* bare w-ZnO(101̄0), ordered monolayer of the amine C18H39N (R-NH2 → RNH2*, R = octadecyl): rev-vdW-DF2 (remark: this kind of calculation missed its lab check) most stable coverage by energy per molecule (among 2.98, 3.98 and 4.47) 2.98 molecules/nm²
* HfZrO₄ (P2₁), C atom occupying a Hf lattice site (C_{Hf}), ordered phase of the alloy: HSE (remark: this charge state isn't settled) minimum C–O interatomic distance in charge state +4 1.26 Å, C off-site displacement, q = +4 1.31 Å
* indium gallium oxide (amorphous, 1 In per 1 Ga), Ga atom (with a share of the trapped electrons; neighbours O at 1.91, 1.93 and 1.98 Å; nearest metal Ga at 2.45 Å; 2.26 Å from the defect) at an O vacancy holding one H (charge -1; as H on metal; the missing O was bonded to 2 In and 2 Ga; nearest metals Ga at 2.3 Å, In at 2.3 Å, Ga at 2.5 Å, In at 2.7 Å and Ga at 2.8 Å): r²SCAN (remark: a learned potential made the glass; it may ionize in a larger cell; metals trap two of the electrons, and in HSE06 such forms are almost never as stable as charge +1) number of s electrons gained within the atom's sphere on introducing the defect 0.14
* the reaction H2* + Cl* → HCl* + H* on Ru/Si-terminated CsCl-type RuSi(110) precovered with 8.2 Cl per nm², 0.97 nm² cell: r2SCAN+rVV10//rev-vdW-DF2 (remark: the same calculation in rev-vdW-DF2 missed its lab check on clean surfaces' barriers; the layer has a lower arrangement that the search missed; the surface itself rearranges; the layer rearranges into a higher form than its reference, and a lower one may exist; the search may have missed a lower arrangement of the layer; it binds differently on the clean surface) transition-state destabilization relative to the clean surface, both energies referenced to the gas (positive = less stable) 1.37 eV